## B1 LiCl
r2SCAN meta-GGA results
remark: doubtful
mean nearest-neighbour distance: 2.541 Å
minimum first-shell coordination distance d_min of Li: 2.541 Å
distance from lithium to the furthest atom in its first coordination sphere: 2.541 Å